Simulation summary

| crystal | space group | method | result |
|---|---|---|---|
| KVCl3 | P63/mmc, hexagonal | r2SCAN | density 2.63 g/cm3; decomposition energy (negative if stable) -26 meV atom⁻¹; E_coh 3.83 eV/atom |
| Pt5Te2Cl8 | C2/m, monoclinic | r2SCAN+D4 | density 6.80 g/cm3; decomposition energy (negative if stable) 40 meV atom⁻¹ |